Computed values

With r²SCAN, we obtain for Ca16Zr6TiSn9N32(110) surface (space group No. 12) a surface energy of 0.9 J/m2. Calculations on Al2Ge7Se(118) surface (space group No. 119) with r2SCAN+rVV10 yield a surface energy of 1.1 J/m2. Calculations on Ca3N2(111) surface (space group No. 61) with r²SCAN yield a surface energy of 1.0 J/m2. With r2SCAN+rVV10, we obtain for LiGeNbO5(102) surface (space group No. 62) a surface energy of 1.1 J/m2. Calculations on the (311) surface of Os2TiAl (space group Fm-3m) with GGA-PBEsol yield a surface energy of 3.1 J/m2. Calculations on ordered In0.8Ga0.2N(010) surface (space group No. 33) with r2SCAN+rVV10 yield a surface energy of 1.8 J/m2. With r²SCAN, we obtain for CuAl4BSe8(311) surface (space group No. 216) (remark: perhaps lowered by a distortion) a surface energy of 0.2 J/m2. With GGA-PBEsol, we obtain for Pt4ZnSi3(211) surface (space group No. 31) a surface energy of 1.7 J/m2. With r²SCAN, we obtain for BiNb3O9(001) surface (space group No. 7) a surface energy of 0.9 J/m2. With r²SCAN, we obtain for the (100) surface of CsSnBi (space group Imm2) a surface energy of 0.2 J/m2. With r²SCAN, we obtain for the (111) surface of MnAuSn (space group F-43m) a surface energy of 1.0 J/m2. With r²SCAN, we obtain for SiO2(110) surface (space group No. 5) (remark: may be polar) a surface energy of 2.0 J/m2. In experiments on SiO2 (amorphous), the mean surface energy is 0.27 J/m² (surface enthalpy).